First-principles data

compound; symmetry; case; theory; remark; result
tetragonal BeAu2; I4/mmm; -; HSE06 hybrid DFT; -; heat of formation -0.1 eV atom⁻¹
tetragonal ordered Mg0.5Zn0.5Hf0.25Zr1.75; I4mm; -; HSE06 hybrid DFT; -; density of states N(E) averaged over approximately E_F ± 0.4 eV 0.614 states/eV per atom
tetragonal NiAgCu2; I-4m2; -; HSE06 hybrid DFT; -; V/N 13 Å3/atom
rhombohedral B7NP6; R3; -; TASK; -; directionally averaged hole effective mass (harmonic mean) 0.322 m_e
trigonal YSc4InN6; P-3m1; -; r2SCAN meta-GGA; -; "elastic constant C13 94.18 GPa; elastic constant C33 403.9 GPa; elastic constant C44 122.9 GPa; isotropic Poisson ratio (VRH) 0.220; longitudinal sound velocity v_l (polycrystalline) 8.471 km s⁻¹; polycrystalline shear wave velocity 5.075 km s⁻¹"
Heusler MnFe2Si; -; (110) plane strained biaxially by +1.6%; GGA-PBEsol; -; "density of states N(E) averaged over approximately E_F ± 0.2 eV 0.989 states/eV per atom; average electron speed at the Fermi level 1.330 10⁵ m/s; spin polarization P close to the Fermi level 97.78 %; highest spin magnetic moment among all atomic sites 2.442 Bohr magnetons; energy relative to the unstrained structure 7.794 meV per atom; average in-plane stress (σ_xx + σ_yy)/2 (tensile > 0) 7.256 GPa"
tetragonal MgGa2GeN4; I-42m; uniaxially strained by -1% along [001]; PET-OMat-S (machine-learned potential); -; V/N 12 Å3/atom
trigonal LiZnBiF6; P3; -; SevenNet-0 (machine-learned potential); -; "polycrystalline shear modulus in the Voigt-Reuss-Hill approximation 19.40 GPa; VRH Young's modulus 47.45 GPa; elastic constant C11 65.93 GPa; elastic constant C12 25.72 GPa; elastic constant C13 11.39 GPa; elastic constant C33 40.52 GPa"
tetragonal Ta2W2Ti; I4mm; -; r2SCAN meta-GGA; -; "density of states N(E) averaged over approximately E_F ± 0.2 eV 1.181 states/eV per atom; polarization-averaged intraband plasma energy 6.026 eV; unscreened plasma energy in the basal plane 6.620 eV; bare c-axis plasma frequency ω_p,c 4.611 eV; bulk resistivity × MFP, directional mean 6.092 10⁻¹⁶ Ω m²; bulk resistivity × MFP, basal plane 5.039 10⁻¹⁶ Ω m²"
CaAgSn3; I4mm; -; WC; -; density of states N(E) averaged over approximately E_F ± 0.2 eV 0.356 states/eV per atom
orthorhombic Y2Au2Sn; Immm; -; r2SCAN+rVV10; -; theoretical bandgap energy 0.0 eV
SrCN2; C2/m; -; PET-OMAD-S (machine-learned potential); -; "polycrystalline shear modulus in the Voigt-Reuss-Hill approximation 14.16 GPa; VRH Young's modulus 39.37 GPa; highest zone-center phonon frequency of the computed cell 2011 cm⁻¹; isotropic Poisson ratio (VRH) 0.391; longitudinal sound velocity v_l (polycrystalline) 5.006 km s⁻¹; polycrystalline shear wave velocity 2.121 km s⁻¹"
cristobalite-type PNO; I212121; -; GLLB-SC; -; theoretical bandgap energy 8.5 eV
La2Co4Ge3As; Amm2; on the lattice of La2Co4Sb3As; PBEsol+DMFT; -; "largest lasting magnetic moment of any d shell in the paramagnetic regime 0.539 Bohr magnetons; largest instantaneous d-shell magnetic moment 1.495 Bohr magnetons; ratio of the quasiparticle effective mass to the band mass 1.881"
monoclinic YHOSe; P21/m; -; MACE-MPA-0+D3(BJ) (machine-learned potential); -; lowest optical-branch frequency at the BZ center (negative for an imaginary mode) 80.70 cm⁻¹
hexagonal W4Cu3; P6/mmm; -; GGA-PBEsol; -; heat of formation 0.3 eV atom⁻¹
rhombohedral CaAl2P2; R-3m; -; PBEsol on HSE06 bands + spin-orbit coupling; -; "electron mobility averaged over all directions at 300 K 150.4 cm²/Vs; basal-plane component of the electron mobility tensor at 300 K 205.8 cm²/Vs; c-axis electron mobility μ_n (300 K) 39.55 cm²/Vs; one-third of the trace of the hole mobility tensor at 300 K 389.8 cm²/Vs; 300 K ab-plane hole mobility μ_h 204.8 cm²/Vs; hole mobility μ_h along [001] at 300 K 759.7 cm²/Vs"
tetragonal Pb2FeO2F2; I4/mmm; -; HSE06 hybrid DFT; -; "polycrystalline shear modulus in the Voigt-Reuss-Hill approximation 33.72 GPa; VRH Young's modulus 90.85 GPa; elastic constant C11 151.2 GPa; elastic constant C12 109.9 GPa; elastic constant C13 61.07 GPa; elastic constant C33 138.2 GPa"
trigonal Si5C; P3m1; (0001) plane strained biaxially by +0.8%; optPBE-vdW; -; theoretical bandgap energy 0.0 eV
orthorhombic Ru3Ni; Pmm2; -; r2SCAN+rVV10; -; "density of states N(E) averaged over approximately E_F ± 0.2 eV 0.959 states/eV per atom; average electron speed at the Fermi level 3.720 10⁵ m/s; polarization-averaged intraband plasma energy 6.042 eV; bulk resistivity × MFP, directional mean 6.340 10⁻¹⁶ Ω m²"
Ba2Sc2O5; P4/mmm; at 3 GPa; DD-PBE0; -; theoretical bandgap energy 3.6 eV
hexagonal ordered Ag2PtIn0.5Al0.5; P-6m2; -; DFT-LDA; doubtful; density of states N(E) averaged over approximately E_F ± 0.2 eV 0.437 states/eV per atom
hexagonal Ca2Cu2NAs; P-6m2; -; r2SCAN+D3(BJ); -; heat of formation -0.5 eV atom⁻¹
RbKO; P42/mmc; -; r2SCAN meta-GGA; -; electron effective mass 0.39 m_e